monoclinic Ga2O3, pair made of an Al dopant on a Ga site and a Ca dopant on a Ga site (AlGa–CaGa), charge +1, spin 1, on the Ga site with 6 O at a mean 2.00 Å and the Ga site with 6 O at a mean 2.00 Å, about C1 symmetry, nucleus: Ca with 6 O at 2.12 to 2.31 Å, part of the defect, 2.31 Å from the atom with the most spin
functional: r²SCAN on HSE06 geometries
remark: the sign means little, as η is near 1
eQV_zz/h for ⁴³Ca: 4.05 MHz